r²SCAN+D3(BJ)-ATM predicts that rhombohedral scandium aluminate (space group R3c) has a ΔHf of -3.6 eV atom⁻¹.